ωB97X-D3(BJ) gives gaseous TiCl4(NCMe) (name: (acetonitrile)tetrachlorotitanium) a largest Cl–Ti–N bond angle of 180 degrees.